Formula	Case	Method	Remark	net unpaired spin inside the atomic Voronoi polyhedron [electrons]
silicon-I	pair made of an interstitial O atom and an interstitial C atom (Oᵢ–Cᵢ), charge +1, spin 1/2, about Cs symmetry, nucleus: Si with 1 O at 1.77 Å, 1 C at 1.82 Å and 3 Si at 2.32 to 2.59 Å, 1.82 Å from the atom with the most spin, mean of 2 alike	r²SCAN on HSE06 geometries	sensitive to the k-mesh	0.009